Computed values

Crystal	Case	Method	Remark	Activation barrier relative to the adsorbed reactant [eV]	Energy of the activated complex relative to the reactant in the gas phase [eV]
reaction Ru(dmbd)(CO)3* → Ru(CH3C(CH)C(CH2)CH3)(CO)3* + H* on Ru(10-11)	dmbd: 2,3-dimethylbutadiene	RPBE//rev-vdW-DF2	it probably has a faster way to split	0.31	-1.17